Calculated properties

* Na2SBr6 [R-3]: G0W0 from r2SCAN (with r2SCAN's spin-orbit coupling added) calculated Eg^dir (G0W0+SOC) 3.49 eV, calculated Eg,dir − Eg (G0W0+SOC) 0.18 eV
* sodium lanthanum selenide (NaLaSe4) [P4/nbm]: G0W0 from r2SCAN (with r2SCAN's spin-orbit coupling added) calculated Eg^dir (G0W0+SOC) 2.60 eV, calculated Eg,dir − Eg (G0W0+SOC) 0.82 eV
* BaHI [P4/nmm]: G0W0 from r2SCAN (with r2SCAN's spin-orbit coupling added) calculated Eg^dir (G0W0+SOC) 4.49 eV, calculated Eg,dir − Eg (G0W0+SOC) 0.00 eV
* rubidium lutetium scandium oxide (RbLu2ScO5) [P3m1]: G0W0 from r2SCAN (with r2SCAN's spin-orbit coupling added) calculated Eg^dir (G0W0+SOC) 5.66 eV, calculated Eg,dir − Eg (G0W0+SOC) 0.34 eV